First-principles data

[r²SCAN] cubic RuSi (Pm3̄m), in tension along [111], other stresses relaxed (remark: past the first instability in r2SCAN): smallest ruthenium–silicon separation at maximum stress between atoms that were neighbours at zero strain = 2.47 Å, length of the longest original Ru–Si bond at the stress maximum = 3.09 Å, smallest ruthenium–ruthenium separation at maximum stress between atoms that were neighbours at zero strain = 3.05 Å, longest Ru–Ru bond length at peak stress (bonds as defined in the unstrained crystal) = 3.05 Å, smallest silicon–silicon separation at maximum stress between atoms that were neighbours at zero strain = 3.05 Å, longest Si–Si bond length at peak stress (bonds as defined in the unstrained crystal) = 3.05 Å